Simulation summary

r²SCAN+rVV10 run on AgGaGeSe4 (I-4) finished: rms displacement along one axis at 0 K (Ag) = 0.051 Å, rms displacement along one axis at 0 K (Ga) = 0.046 Å, rms displacement along one axis at 0 K (Ge) = 0.042 Å, rms displacement along one axis at 0 K (Se) = 0.045 Å
r²SCAN+U run on CuMgCoF6 (C2/c) finished: rms displacement along one axis at 0 K (Cu) = 0.041 Å, rms displacement along one axis at 0 K (Mg) = 0.052 Å, rms displacement along one axis at 0 K (Co) = 0.043 Å, rms displacement along one axis at 0 K (F) = 0.061 Å
r²SCAN+U run on monoclinic CeNbO4 finished: rms displacement along one axis at 0 K (Ce) = 0.033 Å, rms displacement along one axis at 0 K (Nb) = 0.034 Å, rms displacement along one axis at 0 K (O) = 0.059 Å
r²SCAN run on NaPr2OsO6 (P21/c) finished: rms displacement along one axis at 0 K (Na) = 0.055 Å, rms displacement along one axis at 0 K (Pr) = 0.033 Å, rms displacement along one axis at 0 K (Os) = 0.026 Å, rms displacement along one axis at 0 K (O) = 0.057 Å
r²SCAN run on Ni3RhAl4 (P4/mmm) finished: rms displacement along one axis at 0 K (Ni) = 0.044 Å, rms displacement along one axis at 0 K (Rh) = 0.032 Å, rms displacement along one axis at 0 K (Al) = 0.047 Å
r²SCAN run on ZrTi3N4 (Pm-3m) finished: rms displacement along one axis at 0 K (Zr) = 0.030 Å, rms displacement along one axis at 0 K (Ti) = 0.042 Å, rms displacement along one axis at 0 K (N) = 0.051 Å
r²SCAN run on SrIn2 (P63/mmc) finished: rms displacement along one axis at 0 K (Sr) = 0.045 Å, rms displacement along one axis at 0 K (In) = 0.042 Å
r²SCAN run on Ca5N2S2 (C2/m) finished: rms displacement along one axis at 0 K (Ca) = 0.051 Å, rms displacement along one axis at 0 K (N) = 0.062 Å, rms displacement along one axis at 0 K (S) = 0.053 Å